DFT results

Within r2SCAN+rVV10, the band of the rock of CH3 bonded to Si (mixed with the antisymmetric Si-C stretch of CH3 bonded to Si; the 3rd highest in wavenumber of 3 such; 2 modes per cell) at the reacting site after the step Si-H* + SiMe3(NMe2) → Si-SiMe3* + HNMe2 on Si(110), with one H on each top Si atom (1.3 nm² cell) (remark: the product may have lower forms) is found to have an intensity-weighted average harmonic wavenumber of 690 cm^-1 and a harmonic wavenumber with deuterium substituted for hydrogen of 536 cm^-1.

Within ωB97M-V//r2SCAN+rVV10, the reaction Hf(NMe2)4 → HfC8H24N4(H)* (in which the surface's O-H bond parts, with what it took from the surface in brackets; Hf(NMe2)4 = tetrakis(dimethylamido)hafnium) on amorphous HfO2 with 6.7 OH per nm² (1.19 nm² cell) (remark: not checked against measurements; one patch of a glass that a learned potential made) is found to have an energy of the adsorbed products relative to the separated reactants of -3.25 eV.

Within B2GP-PLYP-D3(BJ)//ωB97X-D3(BJ), the dissociation of SiF₂I into SiF₂ and I in the gas phase (remark: not checked against measurements) is found to have a ΔE_diss(0 K) of 1.20 eV.

Within HSE06 (relaxed in HSE06), F on O's site in amorphous InGaZnO4 (cooled at 270 K/ps) (at an O site originally bonded to Ga at 1.89 Å, Zn at 2.04 Å, Zn at 2.04 Å, Zn at 2.10 Å, Fermi level at the conduction band minimum, against ½F2 and ½O2) (remark: a learned potential made the glass; not checked against measurements; one site in one model; may include the glass's own relaxation; includes a lasting rearrangement of the glass) is found to have a defect formation energy, q = -1 of 0.15 eV.

Within harmonic transition-state theory on r2SCAN+rVV10//rev-vdW-DF2, the dissociation of adsorbed CH₃Cl into adsorbed CH₃ and Cl on Mo(321) (remark: the same calculation in rev-vdW-DF2 missed its lab check on barriers) is found to have a log10 k_fwd (s⁻¹) at 200 °C of 10.9, a log10 k_fwd (s⁻¹) at 300 °C of 11.3, a log10 k_fwd (s⁻¹) at 400 °C of 11.5, a log10 of the reverse rate constant in s⁻¹ at 300 °C, per site at unit coverages of -15.3 and a log10 of the reactive sticking coefficient at 300 °C of 0.0.

Within DFT-r2SCAN, Pnma Rh2Si(010) with one adsorbed Cl atom per cell (surface cell area 80 Å²) (remark: not checked against measurements; a wider cell would probably scatter more) is found to have a fraction of reflected electrons with conserved in-plane wavevector of 0.67 and an interband share of electron reflection of 0.54.

A substrate-free layer, 1.14 nm thick, parallel to the (110) plane of nickel disilicide (space group Fm3̄m) (6-layer slab at 300 K, current in the [11̄0] direction) was studied in DFT-r2SCAN (remark: not checked against measurements), where its G_ball/W (ΔE_F = -0.2 eV) equals 5.31 G₀/nm, its G_ball/W (ΔE_F = -0.1 eV) equals 5.21 G₀/nm, its G_ball/W (ΔE_F = +0.1 eV) equals 4.94 G₀/nm and its G_ball/W (ΔE_F = +0.2 eV) equals 5.98 G₀/nm.

Within DFT-r2SCAN, an In atom (with a share of the trapped electrons; neighbours O at 2.06, 2.07, 2.19 and 2.23 Å; nearest metal In at 2.99 Å; 3.21 Å from the defect) at interstitial H (charge -1; as a hydroxyl; nearest metals In at 2.6 Å, In at 2.7 Å, In at 2.7 Å, In at 3.2 Å and In at 3.2 Å) in non-crystalline In₂O₃ (remark: such values missed their lab check, which had only other elements; a learned potential made the glass; it may ionize in a larger cell; metals trap two of the electrons, and in HSE06 such forms are almost never as stable as charge +1; includes a lasting rearrangement of the glass) is found to have a ¹¹⁵In quadrupolar coupling constant C_Q of -221 MHz and a quadrupole asymmetry parameter η of 0.46.

lone antimony atom on a free-standing one-layer 1T-ZrS₂ membrane with one missing S atom in the top face (at the first-order saddle point of the penetration path) was studied in r2SCAN+rVV10, where its height above the mid-plane of the sheet equals -1.14 Å, its Bader charge of Sb equals -0.20 e, its Sb magnetic moment (Hirshfeld) equals 0.01 Bohr magnetons, its net spin moment equals 1 Bohr magnetons, its minimum Sb–S separation equals 2.60 Å and its minimum Sb–Zr separation equals 2.87 Å.

Within r2SCAN with semicore states, a Zn atom (bonded to 5 O at 1.93 to 2.48 Å) in In-Zn-O in the amorphous phase (In:Zn at. ratio 1:1) (pristine, quenched model 3) (remark: such values missed their lab check; a learned potential made the glass) is found to have a nuclear quadrupole coupling constant C_Q of ⁶⁷Zn of -23.8 MHz.

Within r2SCAN+rVV10, tetrakis(tert-butoxo)hafnium adsorbed on Cu₂O(100) with 5.6 bridging OH per 100 Å² (model for the native oxide on copper) (slab cell with a surface area of 1.43 nm²) (remark: crowded by its periodic images; includes a rearrangement of the surface) is found to have a minimum interatomic distance between Hf of the adsorbed molecule and O of the substrate surface of 2.12 Å, a minimum interatomic distance between O of the adsorbed molecule and Cu of the substrate surface of 1.88 Å, a minimum interatomic distance between O of the adsorbed molecule and H of the substrate surface of 1.82 Å, a maximum adsorption-induced Hf–O bond stretching in the molecule of 14 % and a Bader charge of the adsorbate of 0.02 e.

the elementary step cyclo[CH₂CH₂CH₂CH₂CH₂]* → cyclo[CH₂CH₂CH₂CH₂CH]* + H* on the Rh(111) surface was studied in harmonic transition-state theory on optB88-vdW//rev-vdW-DF2 (remark: the same calculation in rev-vdW-DF2 missed its lab check on barriers), where its log10 k_fwd (s⁻¹) at 200 °C equals 6.2, its log10 k_fwd (s⁻¹) at 300 °C equals 7.3, its log10 k_fwd (s⁻¹) at 400 °C equals 8.1, its log10 of the reverse rate constant in s⁻¹ at 300 °C, per site at unit coverages equals 7.5 and its log10 of the reactive sticking coefficient at 300 °C equals -2.5.

the gas-phase ion-pair formation e⁻ + SeMe → Se⁻ + CH3⁺ + e⁻ was studied in PBE0-D3(BJ)//ωB97X-D3(BJ) (remark: not checked against measurements), where its thermodynamic energy threshold E_thr at 0 K equals 10.73 eV.

the dissociation of adsorbed CH₃N(C)CH₃ into adsorbed CH₃N(C)CH₂ and H on Cu(111) was studied in RPBE//rev-vdW-DF2 (remark: not checked against measurements), where its reaction energy E_rxn, non-interacting separate adsorbates equals 1.23 eV.

Within rev-vdW-DF2//r2SCAN+rVV10, the reaction OctPO3H2 → C8H18O3P* + H* (by C-H scission; OctPO3H2 = octylphosphonic acid) on bare Ru(0001) slab (slab cell with a surface area of 1.57 nm²) (remark: r2SCAN+rVV10 missed its lab check on barriers; crowded by its periodic images) is found to have a ΔE‡ (from the adsorbed state) of 0.69 eV and an E_TS − E(separated reactants) of -1.18 eV.

Within r2SCAN+rVV10, the etch step NF3(g) → 2 F (each on 1 Zr) + F (on 2 Zr) + N (on 1 O), which forms NO, where the NO is held as a cation (NF3 breaking its N-F bond) on bare monoclinic ZrO2(-111) (1.33 nm² cell) is found to have a ΔZPE of activation from the adsorbed state of -0.04 eV, a zero-point energy correction to the transition-state energy, relative to the separated reactants of -0.01 eV, a ΔZPE of adsorption before reaction of 0.04 eV and a zero-point energy correction to the reaction energy, from separated reactants to product of 0.01 eV.

Within r2SCAN+rVV10, the etch step (*O)3SiCl + HF(g) + NH3(g) → (*O)3SiF + HCl(g) + NH3(g) (HF replacing Cl, with NH3 as the proton's relay) on Cl/α-cristobalite SiO₂(101) at a coverage of 4.9 nm⁻² (1.63 nm² slab model) is found to have a Si–F distance of the newly created bond at the product geometry of 1.57 Å.

Within HSE06 ΔSCF on r2SCAN+rVV10 geometries, a Pd atom (bonded to 4 O) of gaseous bis(hexafluoroacetylacetonato)palladium (Pd(hfac)2) (isolated molecule) (remark: its lab check passed, but lacked some of these elements; functionals disagree widely; less sure for a transition metal in a compound) is found to have a core-level Pd 3d5/2 binding-energy shift (relative to Pd bonded to 8 C in gaseous PdCp(allyl)) of 2.30 eV.

Within r2SCAN+rVV10, cation–anion codoped Pca2₁ HfO₂ (Y on 3.12% of cation sites, F on 1.56% of anion sites) (fully relaxed Hf₃₁YO₆₃F supercell, one special quasi-random structure) is found to have an average Bader charge of Y of 2.26 e, an average Bader charge of Hf of 2.73 e, an average Bader charge of O of -1.37 e and an average Bader charge of F of -0.82 e.

Ge_Se in a puckered GeSe single layer without substrate was studied in dielectric-dependent range-separated hybrid r2SCAN (remark: a charge is only barely stable), where its favoured charge state q for E_F in the middle of the gap equals 0.00 e, its highest thermodynamically stable charge state equals 1 e and its most negative stable charge state equals -2 e.

Within DFT (LDA), Sn-substituted Pca2₁ HfO₂, 6.25% of cation sites (Hf₃₀Sn₂O₆₄ SQS (one configuration), (111) film, in-plane strain +2% biaxial, single domain, long axis labelled 1, polarization axis labelled 3 with its sense taken from the fluorite parent) (remark: not checked against measurements) is found to have an elastic stiffness C44 of 90 GPa, an elastic stiffness C55 of 75 GPa and an elastic stiffness C66 of 123 GPa.

The ligand transfer F* + Al(CH3)3 → CH3* + AlF(CH3)2, which hands CH3 to a top Ga atom (originally bonded to 5 F) on GaF3(01-12) at its fivefold site (2.01 nm² cell) was studied in HSE06-D3(BJ)//r2SCAN+rVV10 (remark: not checked against measurements), where its energy of the separated products relative to the separated reactants equals -0.52 eV, its reaction energy from the separated reactants to the adsorbed products, before desorption equals -2.30 eV and its energy to desorb the gaseous product equals 1.78 eV.

Within transition-state theory on optB88-vdW//r2SCAN+rVV10, dimethylbis(methylcyclopentadienyl)hafnium adsorbed on bare Pt(111) slab (slab cell with a surface area of 1.07 nm²) (remark: not checked against measurements; a lower, reacted state exists; its electronic state is in doubt) is found to have an Arrhenius activation energy of molecular desorption at 250 °C of 1.75 eV, a log10 k_des (k_des in s⁻¹) for desorption of the intact molecule at 150 °C of -1.0, a log10 k_des (k_des in s⁻¹) for desorption of the intact molecule at 250 °C of 3.0, a log10 k_des (k_des in s⁻¹) for desorption of the intact molecule at 350 °C of 5.7 and a log10 k_des (k_des in s⁻¹) for desorption of the intact molecule at 450 °C of 7.6.

a 0°-aligned MoSe₂/MoSe₂ bilayer (bottom layer AbA, top layer BcB) (site order bottom to top, uppercase = anion, E_ext = D/ε0 along +z (up), fixed ions) was studied in r2SCAN+rVV10 (remark: not checked against measurements), where its calculated bandgap at an external field of -2 V/nm equals 1.291 eV, its calculated bandgap at an external field of -1 V/nm equals 1.346 eV, its calculated bandgap at an external field of -0.4 V/nm equals 1.373 eV, its calculated bandgap at an external field of 0 V/nm equals 1.352 eV, its calculated bandgap at an external field of 0.4 V/nm equals 1.331 eV and its calculated bandgap at an external field of 1 V/nm equals 1.297 eV.